r2SCAN run on (011̄5) rhombohedral Co₃Al₄ surface (No. 166) finished: surface formation energy = 2.07 J/m²